DFT results

r²SCAN+rVV10 predicts that the reaction O-GaEt2* + H2O → O-GaEt(OH)* + C2H6 (co-reactant's ligand exchange; following O-H* + GaEt3 → O-GaEt2* + C2H6; the grafted Ga is bonded to one O and one OH of the surface) on SiO2(101) surface (α-cristobalite) bearing 4.9 OH/nm² as single silanols (1.63 nm² surface cell) (remark: not checked against measurements) has an adsorption energy before reaction (negative if bound) of -0.91 eV, a reaction energy with both reactants and products at infinite separation of -0.69 eV, an E_rxn at the most stable site found (separated products vs. separated reactants) of -1.19 eV, an E_rxn with the gaseous product still adsorbed, relative to the separated reactants of -0.90 eV and an E_des of the gaseous product of 0.21 eV.
HSE06-D3(BJ)//r²SCAN+rVV10 with a CCSD(T) cluster correction predicts that the etch step (*Si)(*SiH)2SiF + HF(g) → (*Si)(*SiH)SiF2 + *SiH2 (HF breaking the Si-Si chain bond) on H-terminated Si(110) (one H per surface Si atom) (1.25 nm² surface cell) (remark: not checked against measurements) has a reactant adsorption energy (negative if bound) of -0.25 eV and an energy change on forming the product from the separated reactants of -0.33 eV.